r²SCAN run on KSi₂O₄Cl (space group R3̄m) finished: density = 1.94 g/cm³, energy above competing phases = 59 meV/atom, cohesive energy = 5.62 eV/atom
r²SCAN run on FeCr₂Se₄ (space group C2/m) finished: density = 5.81 g/cm³, energy above competing phases = 23 meV/atom, cohesive energy = 3.80 eV/atom [lab value: density = 5.71 g/cm³ (monoclinic, NiAs-related, X-ray)]
r²SCAN run on barium indium niobate (space group Fm3̄m) finished: density = 6.70 g/cm³, energy above competing phases = -61 meV/atom, cohesive energy = 5.90 eV/atom
r2SCAN+rVV10 run on NaAuTe₄ (space group P2/c) finished: density = 6.31 g/cm³, energy above competing phases = 48 meV/atom, cohesive energy = 2.78 eV/atom
r²SCAN run on MgVO3 (space group Pnma) finished: density = 4.34 g/cm³, cohesive energy = 5.72 eV/atom, states at Fermi level = 0.191 per eV per atom
r²SCAN run on VW4GaB2 (space group I4/mcm) finished: density = 14.62 g/cm³, energy above competing phases = 29 meV/atom, cohesive energy = 6.81 eV/atom, states at Fermi level = 0.42 per eV per atom
r²SCAN run on LiCu₄As₂ (space group R3̄m) finished: density = 6.60 g/cm³, cohesive energy = 3.45 eV/atom, states at Fermi level = 0.28 per eV per atom
r²SCAN run on ZrCoGa (space group P-62m) finished: density = 7.86 g/cm³, energy above competing phases = 5 meV/atom, cohesive energy = 4.94 eV/atom
r2SCAN+rVV10 run on NiBO₃ (space group Pmma) finished: density = 4.76 g/cm³, energy above competing phases = 121 meV/atom, cohesive energy = 5.68 eV/atom
r²SCAN run on MnFeO₃ (space group Pnma) finished: density = 4.76 g/cm³, energy above competing phases = 32 meV/atom, cohesive energy = 5.13 eV/atom [lab value: MnFeO3 (bixbyite, Ia-3): density = 5.032 g/cm³ (X-ray)]
r2SCAN+rVV10 run on Cs₂AuSbBr₆ (space group Fm3̄m) finished: density = 5.15 g/cm³, energy above competing phases = 76 meV/atom, cohesive energy = 2.83 eV/atom
GGA-PBE run on ScPtAuIn (space group F-43m) finished: density = 12.20 g/cm³, energy above competing phases = 41 meV/atom, cohesive energy = 4.51 eV/atom, states at Fermi level = 0.49 per eV per atom